DFT results

At the r2SCAN level, platinum replacing palladium (next to 5 Al and 7 Pd) in Pd5Al3 (space group #55) (site fraction 1/20) shows a N(E) within ~0.4 eV of EF of 0.316 states/eV per atom.

At the PBEsol level, Cs2ThI2Br4 (space group #139) shows a formation energy of -1.85 eV per atom.

At the PBEsol level, CoAgAl2 (space group #164) shows a bulk elastic modulus of 132 GPa.

At the HISS+SOC level, a sheet of MgSnAt4 (space group #12) (N = 2 layers) shows an ionization potential (IP) of 5.12 eV.

At the optB86b-vdW level, MgZn3Se3Te (11-20) (space group #160) (thickness t = 10.3 Å) shows a conduction band minimum below the vacuum level of 3.95 eV.

At the r2SCAN level, a neutral interstitial carbon atom in Hf3Zr3Nb2N8 (space group #12) (supercell size: 48 atoms, reference: pure elements) shows a formation enthalpy of 5.98 eV.

According to PBEsol, BaEuH2Cl2 (space group #74) has a crystallographic density Dx of 5.028 g/cm3, an average distance from each atom to its closest neighbor of 2.664 Å, a unit-cell parameter a of 5.862 Å, a lattice parameter b of 5.923 Å, a unit cell dimension c of 13.78 Å and a mean bond length at the Eu site for 4-fold coordination of 2.400 Å.

At the SevenNet-l3i5 (machine-learned potential) level, strontium nitride fluoride (001) (space group #227) (thickness t = 5.3 Å) shows a surface energy σ of 0.40 J/m^2.